Computed values

| compound | space group | theory | result |
|---|---|---|---|
| Ni5 Sb1 Sn1 | P4/mmm | r2SCAN | states at the Fermi level per eV per atom of its element (Ni 3d) 0.50; states at the Fermi level per eV per atom of its element (Sn 5s) 0.017; states at the Fermi level per eV per atom of its element (Sn 5p) 0.37; states at the Fermi level per eV per atom of its element (Sb 5s) 0.065; states at the Fermi level per eV per atom of its element (Sb 5p) 0.20 |
| Ag2 Pd4 Sr1 | I4/mmm | r2SCAN | field gradient Vzz (Sr) -0.29 ×10²¹ V/m²; field gradient's asymmetry (Sr) 0.00; quadrupole coupling size (Sr) 2.11 MHz; highest NQR line (Sr) 0.352 MHz; field gradient Vzz (Pd) 4.92 ×10²¹ V/m²; field gradient's asymmetry (Pd) 0.81 |
| Ga1 Nb1 | Cmcm | r2SCAN | wavelength (dip in reflectance) 400 nm; reflectance (dip in reflectance) 45 % |
| C12H13N3O4 | Cc | r²SCAN+rVV10 shifted to the HSE06 gap | refractive index at long wavelengths 1.75; electronic permittivity 3.08; refractive index at 589 nm 1.80; birefringence at long wavelengths 0.244; birefringence at 589 nm 0.276; Abbe number 21 |
| Cl3 Eu1 | P21/m | r²SCAN+rVV10 | bulk over shear modulus 1.97; longitudinal sound speed 3.83 km/s; transverse sound speed 2.11 km/s; mean sound speed 2.35 km/s; Debye temperature 241 K; minimum lattice thermal conductivity 0.53 W/(m K) |
| La1 Te6 Y3 | P21/m | r²SCAN+rVV10 | mean Bader charge (La) 1.73 e; mean Bader charge (Y) 1.86 e; mean Bader charge (Te) -1.22 e |
| Al1 Cu3 Zn4 | C2/m | r2SCAN | density 7.70 g/cm³ |
| Ni5 Sc4 Zn1 | P4/mmm | r2SCAN | interband ε2 (0.5 eV) 82; interband ε2 (0.75 eV) 32; interband ε2 (1 eV) 17; interband ε2 (1.25 eV) 14; interband ε2 (1.5 eV) 10; interband ε2 (2 eV) 9.1 |
| Ca2 Cu1 Si1 | Amm2 | r2SCAN | mean Bader charge (Ca) 1.33 e; mean Bader charge (Cu) -1.21 e; mean Bader charge (Si) -1.45 e |
| As1 Au1 C2 Sc4 | P-6m2 | r2SCAN | hydrostatic bulk modulus 111 GPa |
| Al1 O7 P2 Tl1 | P21/c | r2SCAN | electrons per atom (filled shells, Tl 6s) 1.9; band centre from the valence band top (filled shells, Tl 6s) -1.91 eV; electrons per atom (filled shells, Tl 6p) 0.4; band centre from the valence band top (filled shells, Tl 6p) -2.86 eV; electrons per atom (filled shells, Al 3p) 0.8; band centre from the valence band top (filled shells, Al 3p) -5.64 eV |
| Mo1 Se6 Te2 W3 | P3m1 | r²SCAN shifted to the HSE06 gap + SOC | refractive index at long wavelengths 3.66; electronic permittivity 13.4; refractive index at 589 nm 4.28; birefringence at long wavelengths 0.763; birefringence at 589 nm 1.141; onset of direct absorption at 1 per μm 1.27 eV |